Zr3GeO8 (I-42m)
functional: hybrid DFT (HSE06)
calculated least direct gap: 5.95 eV
calculated band gap with spin-orbit coupling: 5.73 eV

rhombohedral Mg3Pt4Ga (R3, no. 146), (10-11) facet
functional: the study of adsorption in HSE06+D4 (starting from r²SCAN's structures)
remark: on one of two sides that nearly tie
adsorption energy of H by HSE06+D4: -0.60 eV
adsorption energy of H less that of CO by HSE06+D4: 1.20 eV

RbInTe (Pnma)
functional: HSE06+D3
net moment: 0.00 μB per atom

triclinic Ba3Ni6V2O8(AsO4)4 (P1, no. 1)
functional: r²SCAN+U+rVV10
volume: 12.5 Å³ per atom

cubic SnSb4Se8 (F-43m, no. 216)
functional: r²SCAN+rVV10
energy of the cheapest swap of two unlike atoms: 0.53 eV

hexagonal Laves phase ZrOs2, (10-10) facet, slab: large
functional: RPBE
adsorption energy of O by RPBE: -2.28 eV

tetragonal RbCu2Se2 (I4/mmm, no. 139)
functional: r²SCAN+rVV10
bulk modulus: 41 GPa

rhombohedral La6WO12 (R-3, no. 148), iron in an interstitial position
functional: the study of a defect (r²SCAN, against HSE06's band edges)
defect's formation energy in mid-gap, under the growth that favours it: 0.38 eV
interstitial's formation energy in mid-gap, from its element: 0.38 eV